DFT results

At the HSE level, O-site C near the a-HfO₂/a-InGa₃Zn₂O₈ interface (0.1 Å into the amorphous HfO2 from interface 1) (remark: one site in one model; one charge is only metastable; includes a wider rearrangement of the stack; its depth differs with its charge; this method missed its lab check) shows a (+6/+2) charge transition level above the a-InGa₃Zn₂O₈ VBM of 3.40 eV, a (+4/+3) charge transition level above the a-InGa₃Zn₂O₈ VBM of 4.21 eV, a (+2/+1) charge transition level above the a-InGa₃Zn₂O₈ VBM of 4.01 eV and a (+2/-2) charge transition level above the a-InGa₃Zn₂O₈ VBM of 3.66 eV.
According to HISS, Ga-site Fe near the a-Al₂O₃/a-InGa₃Zn₂O₈ interface (0.4 Å into the amorphous InGa3Zn2O8 from interface 1, at a site bonded to 4 O) (remark: one site in one model; the glass itself may hold the carrier; includes a wider rearrangement of the stack; not converged with the cell's size; an unsure charge correction) has a (+3/+2) charge transition level above the a-InGa₃Zn₂O₈ VBM of 0.99 eV.